Calculations on Pd4Ni2Sn3 (space group Amm2, #38) with optB88-vdW yield a mean density of states in a window of roughly ±0.4 eV centred on EF of 0.381 states/eV per atom.
Calculations on Zn substituting for Fe (site 1 of 2) in Fe2CoPt2Ni3 (space group C2/m) (25% Zn) with AM05 yield a mean density of states in a window of roughly ±0.4 eV centred on EF of 0.976 states/eV per atom, a spin polarisation near the Fermi level of -50.98 %, a net spin magnetic moment per cell of 16.83 Bohr magnetons and a maximum local spin moment of 2.914 Bohr magnetons.
With DFT (LDA), we obtain for CuAu-type NaBi (remark: doubtful) a mean density of states in a window of roughly ±0.4 eV centred on EF of 0.404 states/eV per atom.
Calculations on a C_N center in La2NP (space group R-3m, #166) (+1% biaxial strain in the (0001) plane (cubic {111}), 1 in 7 substituted) with DFT-PBE (remark: doubtful) yield a mean density of states in a window of roughly ±0.4 eV centred on EF of 0.274 states/eV per atom.